First-principles data

We ran PBEsol on HSE06 geometries on the Ir_Al defect in alpha-aluminum oxide (charge -2, spin 1, about C3 symmetry, nucleus: Ir with 6 O at 2.13 to 2.32 Å, part of the defect and with the most spin) (remark: transition-metal guests' couplings missed their lab check; this charge is never the stable one; the orbital term is left out, and may be large; the isotropic part lacks core polarization) and found that its anisotropic ¹⁹³Ir hyperfine constant b (A∥ = a + 2b) is -2.50 MHz.
When the Ir_Ti defect in rutile (titania) (charge +2, spin 3/2, about D2h symmetry, nucleus: Ir with 6 O at 1.89 to 1.94 Å, part of the defect and with the most spin) is calculated with HSE06 hybrid DFT (remark: transition-metal guests' couplings missed their lab check; the orbital term is left out, and may be large; the isotropic part lacks core polarization; in a test radical the isotropic part was over 25% off the all-electron value), the anisotropic ¹⁹³Ir hyperfine constant b (A∥ = a + 2b) is -1.09 MHz.
When the Ir_i defect in 4H-silicon carbide in P63mc (4H polytype, charge 0, spin 1/2, about C1 symmetry, nucleus: Ir with 3 C at 1.93 to 2.15 Å and 5 Si at 2.14 to 2.60 Å, part of the defect, 1.93 Å from the atom with the most spin) is calculated with DD-PBE0 on HSE06 geometries (remark: transition-metal guests' couplings missed their lab check; the orbital term is left out, and may be large; the isotropic part lacks core polarization), the anisotropic ¹⁹³Ir hyperfine constant b (A∥ = a + 2b) is -10.5 MHz.
We ran r2SCAN on HSE06 geometries on the Ir_Zr defect in monoclinic zirconium dioxide (charge +3, spin 2, about C1 symmetry, nucleus: Ir with 6 O at 1.86 to 2.00 Å, part of the defect and with the most spin) (remark: transition-metal guests' couplings missed their lab check; the orbital term is left out, and may be large; the isotropic part lacks core polarization; in a test radical the isotropic part was over 25% off the all-electron value) and found that its anisotropic ¹⁹³Ir hyperfine constant b (A∥ = a + 2b) is 0.52 MHz.
When Ir on Ga's site in wurtzite GaN in P63mc (charge 0, spin 1, about Cs symmetry, nucleus: Ir with 4 N at 2.02 to 2.13 Å, part of the defect and with the most spin) is calculated with HSE06 hybrid DFT (remark: transition-metal guests' couplings missed their lab check; the orbital term is left out, and may be large; the isotropic part lacks core polarization; in a test radical the isotropic part was over 25% off the all-electron value), the anisotropic ¹⁹³Ir hyperfine constant b (A∥ = a + 2b) is -16.5 MHz.
When the Ir_i defect in monoclinic hafnia in P21/c (charge 0, spin 1/2, about C1 symmetry, nucleus: Ir with 4 O at 2.07 to 2.47 Å and 4 Hf at 2.51 to 2.83 Å, part of the defect and with the most spin) is calculated with HSE06 hybrid DFT (remark: transition-metal guests' couplings missed their lab check; this charge is never the stable one; the orbital term is left out, and may be large; the isotropic part lacks core polarization; in a test radical the isotropic part was over 25% off the all-electron value), the anisotropic ¹⁹³Ir hyperfine constant b (A∥ = a + 2b) is -14.9 MHz.
When the Ir_Ge defect in rutile germania in P42/mnm (charge +1, spin 1, about D2h symmetry, nucleus: Ir with 6 O at 1.92 to 1.93 Å, part of the defect and with the most spin) is calculated with HSE06 hybrid DFT (remark: transition-metal guests' couplings missed their lab check; the orbital term is left out, and may be large; the isotropic part lacks core polarization; in a test radical the isotropic part was over 25% off the all-electron value), the anisotropic ¹⁹³Ir hyperfine constant b (A∥ = a + 2b) is 10.5 MHz.